CaPt₅P in #123 / r²SCAN / number of electrons in occupied 5d states per Pt atom 9.0 / normalized first moment of the occupied Pt 5d projected density of states about E_F -3.15 eV / number of electrons in occupied 3p states per P atom 3.4 / normalized first moment of the occupied P 3p projected density of states about E_F -6.15 eV
Sc₄Ni₂CuGa in #166 / r²SCAN / number of electrons in occupied 3d states per Sc atom 1.9 / normalized first moment of the occupied Sc 3d projected density of states about E_F -2.04 eV / number of electrons in occupied 3d states per Ni atom 8.9 / normalized first moment of the occupied Ni 3d projected density of states about E_F -1.98 eV / number of electrons in occupied 3d states per Cu atom 9.7 / normalized first moment of the occupied Cu 3d projected density of states about E_F -3.54 eV
KAgO in #139 / r²SCAN / number of electrons in occupied 3p states per K atom 5.9 / centroid of the occupied K 3p PDOS (E_VBM = 0) -12.86 eV / number of electrons in occupied 4d states per Ag atom 9.6 / centroid of the occupied Ag 4d PDOS (E_VBM = 0) -3.27 eV / number of electrons in occupied 2p states per O atom 5.2 / centroid of the occupied O 2p PDOS (E_VBM = 0) -2.05 eV
HfV2Ni4As4 in Pm / r²SCAN / number of electrons in occupied 4s states per As atom 1.6 / normalized first moment of the occupied As 4s projected density of states about E_F -12.36 eV / number of electrons in occupied 4p states per As atom 3.8 / normalized first moment of the occupied As 4p projected density of states about E_F -4.61 eV
BaPt(AsO₄)₂ in #12 / r²SCAN / number of electrons in occupied 4p states per As atom 1.2 / centroid of the occupied As 4p PDOS (E_VBM = 0) -5.63 eV / number of electrons in occupied 2p states per O atom 5.0 / centroid of the occupied O 2p PDOS (E_VBM = 0) -3.57 eV
C₁₈H₁₅NO₃ in #2 / r2SCAN+rVV10 / number of electrons in occupied 2p states per C atom 2.7 / centroid of the occupied C 2p PDOS (E_VBM = 0) -4.59 eV / number of electrons in occupied 1s states per H atom 0.7 / centroid of the occupied H 1s PDOS (E_VBM = 0) -5.30 eV / number of electrons in occupied 2p states per O atom 4.5 / centroid of the occupied O 2p PDOS (E_VBM = 0) -3.51 eV
ScNiRhPt in Pmmm / r²SCAN / number of electrons in occupied 3d states per Sc atom 1.9 / normalized first moment of the occupied Sc 3d projected density of states about E_F -2.71 eV / number of electrons in occupied 3d states per Ni atom 8.8 / normalized first moment of the occupied Ni 3d projected density of states about E_F -1.73 eV / number of electrons in occupied 4d states per Rh atom 8.4 / normalized first moment of the occupied Rh 4d projected density of states about E_F -2.34 eV
V4AuC2As in P-6m2 / r²SCAN / number of electrons in occupied 4s states per As atom 1.6 / normalized first moment of the occupied As 4s projected density of states about E_F -12.13 eV / number of electrons in occupied 4p states per As atom 3.6 / normalized first moment of the occupied As 4p projected density of states about E_F -4.46 eV